* W5Al in Cmmm: revTPSS net magnetization 0.00 μB per atom
* TiTc2Bi in Fm-3m: DFT (r2SCAN) ΔHf 0.00 eV atom⁻¹
* Mg2Rh4GaGe in P4/mmm: DFT (r2SCAN) ΔHf -0.71 eV atom⁻¹
* K3AsSe3 in P2_13: r²SCAN+rVV10 volume 31.9 Å^3/atom
* Mg2ScSbO6 in R3: hybrid DFT (HSE06) lattice thermal conductivity (LTC) along the highest-LTC direction, HSE06-BTE, 300 K 11.60 W m⁻¹ K⁻¹
* YAM (Y4Al2O9): r²SCAN0 net magnetization 0.00 μB per atom
* CaGa2P2 in P6_3/mmc: rev-vdW-DF2 volume 21.1 Å^3/atom
* Ba2CuO2Br in R-3m: hybrid DFT (HSE06) theoretical direct gap Eg^dir 3.90 eV, crystal density 4.76 g cm⁻³, energy relative to competing phases -65 meV atom⁻¹
* GaTe in R-3m: HSE06+D3 theoretical band gap Eg 0.49 eV [measured: GaTe (phase not stated): band gap = 1.65 eV (direct)]
* Th5C in R-3m: the bands' velocities (r²SCAN, with PBEsol's spin-orbit correction) unscreened free-carrier plasma energy (r2SCAN meta-GGA, any SOC correction included) 4.30 eV
* LaCuGa2 in Cmmm, (001) surface: DFT (r2SCAN) surface energy σ 1.17 J m⁻²
* YCrTeO6 in P-31c: Boltzmann equation in r²SCAN average frequency-normalised phonon broadening at 300 K at the r2SCAN level 0.8 %
* Li3MnO3 in P42/mnm: DFT (r2SCAN) crystal density 2.98 g cm⁻³, energy relative to competing phases 20 meV atom⁻¹, atomisation energy per atom 4.44 eV atom⁻¹
* RuRh8 in I4/mmm, (110) surface plane: DFT (r2SCAN) E_vac − EF 5.01 eV
* Pr3Rh2Sn7 in Cmmm: DFT (r2SCAN) volume 25.2 Å^3/atom
* Ti4ON3 in Pm-3m: phonons alone in r²SCAN, at 300 K electronic mean free path ℓ at T = 300 K from r²SCAN, with any spin–orbit coupling correction included 2.3 nm, phonon contribution to the electrical resistivity at 300 K 27.25 μΩ-cm